Simulation summary

Task: estimate the PBEsol result for a (100)-oriented Co3Fe2Ni4 surface [#12] (film 10.0 angstroms in thickness).
Answer: net magnetic moment μ 1.45 Bohr magnetons per atom

Q: What does PBEsol+SOC give for O6Ta2V [#162]?
A: The net magnetic moment μ is 0.33 Bohr magnetons per atom.

Task: estimate the r2SCAN+rVV10 result for a (100)-oriented Co2LaP2 surface [#129] (film 8.0 angstroms in thickness) (remark: doubtful).
Answer: net magnetic moment μ 0.11 Bohr magnetons per atom

Task: estimate the r2SCAN result for a (10-10)-oriented BaO8RuV2 surface [#164] (film 14.3 angstroms in thickness).
Answer: net magnetic moment μ 0.20 Bohr magnetons per atom

Q: What does r2SCAN give for a (110)-oriented NbO4V surface [#15] (film 8.8 angstroms in thickness)?
A: The net magnetic moment μ is 0.33 Bohr magnetons per atom.

Q: What does HSE06 give for the (001) surface of GdNbO4 [I41/a] (5.5 Å film)?
A: The net magnetic moment μ is 1.17 Bohr magnetons per atom.

Task: estimate the PBEsol result for a (10-11)-oriented Pd2SnTi2 surface [#166] (film 11.1 angstroms in thickness).
Answer: net magnetic moment μ 0.23 Bohr magnetons per atom

Q: What does LDA give for a (010)-oriented Co6FeGa5 surface [#65] (film 6.0 angstroms in thickness)?
A: The net magnetic moment μ is 0.49 Bohr magnetons per atom.

Q: What does rev-vdW-DF2 give for AlCeCu [#189]?
A: The net magnetic moment μ is 0.18 Bohr magnetons per atom.

Task: estimate the HISS result for a (010)-oriented O4TiV surface [#11] (film 3.7 angstroms in thickness).
Answer: net magnetic moment μ 0.17 Bohr magnetons per atom

Q: What does HSE06 give for a (110)-oriented Al3CuFe2 surface [#123] (film 6.1 angstroms in thickness)?
A: The net magnetic moment μ is 0.83 Bohr magnetons per atom.

Task: estimate the HSE06 result for AgAu6CdMn [#8].
Answer: net magnetic moment μ 0.52 Bohr magnetons per atom